Computed values

r2SCAN+SOC predicts that Ca2ZnSbN in P4/mmm (remark: The undoped crystal's own electrons and holes change the coefficient by 10 μV/K or more up to 10²¹ per cm³ at 300 K, up to 10²¹ at 600 K and up to 10²¹ at 900 K, and the second set's often at heavier doping and lower temperature too. Those values hang on the overlap, and on giving electrons and holes the same relaxation time. r2SCAN can close a real gap. HSE06 gives these bands no gap) has an undoped electrical conductivity over relaxation time at 300 K of 69 ×10¹⁸ per Ω m s, an undoped electrical conductivity over relaxation time at 600 K of 69 ×10¹⁸ per Ω m s and an undoped electrical conductivity over relaxation time at 900 K of 72 ×10¹⁸ per Ω m s. r2SCAN+SOC gives CaSn4Te5 in I4/mmm (remark: The undoped crystal's own electrons and holes change the coefficient by 10 μV/K or more up to 10¹⁹ per cm³ at 600 K and up to 10¹⁹ at 900 K, and the second set's often at heavier doping and lower temperature too. Those values hang on the gap, and on giving electrons and holes the same relaxation time. r2SCAN usually makes a gap too narrow. HSE06 gives these bands a gap of 0.32 eV) an undoped electrical conductivity over relaxation time at 300 K of 0.054 ×10¹⁸ per Ω m s, an undoped electrical conductivity over relaxation time at 600 K of 0.92 ×10¹⁸ per Ω m s and an undoped electrical conductivity over relaxation time at 900 K of 3.4 ×10¹⁸ per Ω m s.